Calculated properties

1. HfWGe2Si2 (P4mm): MS-PBEl density of states within about 0.2 eV of the Fermi level 0.274 states/eV per atom
2. Ir2GaAl (P4/mmm): WC density of states within about 0.2 eV of the Fermi level 0.419 states/eV per atom, mean Fermi velocity 3.275 10⁵ m/s
3. Y$_2$NO (R$\bar{3}$m): r²SCAN density of states within about 0.2 eV of the Fermi level 0.245 states/eV per atom, mean Fermi velocity 8.035 10⁵ m/s, Drude plasma energy (mean over directions) 5.842 eV, Drude plasma energy (in the basal plane) 6.038 eV, Drude plasma energy (along c) 5.428 eV, resistivity times mean free path, ρλ (mean over directions) 12.81 10⁻¹⁶ Ω m²
4. BaMgIn$_3$ (I$\bar{4}$m2), (001) biaxial strain, ε = +1%: HSE density of states within about 0.2 eV of the Fermi level 0.282 states/eV per atom, energy relative to the unstrained cell 1.503 meV/atom, mean in-plane stress, positive in tension 0.723 GPa